Crystal	System	Theory	Remark	Binding energy of occupied level 14 (counted from the highest, with levels of like energy grouped) [eV]	Binding energy of occupied level 15 (counted from the highest, with levels of like energy grouped) [eV]	Binding energy of occupied level 16 (counted from the highest, with levels of like energy grouped) [eV]	Binding energy of occupied level 17 (counted from the highest, with levels of like energy grouped) [eV]	Binding energy of occupied level 18 (counted from the highest, with levels of like energy grouped) [eV]
gaseous TeH(hmds)	name: (bis(trimethylsilyl)amido)hydridotellurium	G0W0@ωB97X-D3(BJ)//ωB97X-D3(BJ)	not checked against measurements	16.4	19.3	21.9	22.7	25.3